Simulation summary

Q: What does r2SCAN ΔSCF on r2SCAN+rVV10 geometries give for a surface Mo atom (bonded to 10 Mo, and to N of the adsorbate; 0.1 Å above the adsorbate-free surface's top heavy atom; one of 3 alike) beside reacted Ta(NMe2)5 (split into C8H24N4Ta (on Mo) and C2H6N (on Mo)) on bare Mo(110) surface (0.89 nm⁻² coverage) (remark: its lab check passed, but had no case like this; other products may be lower)?
A: The Mo 3d5/2 binding energy (referenced to the Fermi level, calibrated to one measured line) is 227.72 eV, the Mo 3d5/2 chemical shift referenced to the substrate's own Mo 3d5/2 line is -0.17 eV, the Mo 3d5/2 XPS shift due to initial-state effects, measured from the substrate's own peak is -0.06 eV and the relaxation contribution to the Mo 3d5/2 chemical shift with respect to the substrate peak is -0.11 eV.